First-principles data

Compound & Case & Method & Remark & Result \\
\hline
bare TiN (100) substrate & surface Ti atom (bonded to 5 N, and to F of the adsorbate; 0.1 Å above the adsorbate-free surface's top heavy atom) beside reacted HF (split into F (on Ti) and H (on Ti)), coverage = 0.86/nm2 & PBEsol ΔSCF on r²SCAN+rVV10 geometries & its lab check passed, but had no case like this; other products may be lower & Ti 2p3/2 binding energy shift relative to the substrate peak 0.81 eV \\
gas-phase dissociative ionization e⁻ + Te(OH)(OEt) → Te(OH) + OEt⁺ (rearranged) + 2 e⁻ & - & ωB97M-V//ωB97X-D3(BJ) & not checked against measurements & thermochemical threshold at 0 K 8.56 eV \\
Er-doped tetragonal (P42/nmc) ZrO2 with Er on 6.25% of cation sites and compensating vacancies on 1.56% of O sites & ε_xx = ε_yy = +2% referred to the polar phase's (111) plane, this phase's own lowest-energy orientation, one SQS realization, Zr30Er2O63 & DFT (LDA) & not checked against measurements; the tetragonal cell is distorted, and is tetragonal only on average & minimum pseudocubic lattice parameter 5.076 angstrom; b_pc (a_pc ≤ b_pc ≤ c_pc) 5.092 angstrom; long-axis lattice parameter of the pseudocubic cell 5.169 angstrom \\
electron-attachment-induced fragmentation of vapor-phase RhFCl into RhF⁻ and neutral Cl & - & PBE0-D3(BJ)//ωB97X-D3(BJ) & not checked against measurements; a ground state's spin is unsure & thermochemical threshold at 0 K 2.34 eV \\